First-principles data

With LDA, we obtain for a neutral Al-on-In antisite in InAl3PAs3 in P3m1 (32-atom cell, from the pure elements) (remark: doubtful: it includes the strain energy of another functional's geometry) an E_f of -0.69 eV. With PET-OMat-S (machine-learned potential), we obtain for a neutral Sn-on-Pd antisite defect in cubic Sn2Pd in Fm-3m, no. 225 (tin-rich, 24 atoms/cell) an E_f of 0.62 eV.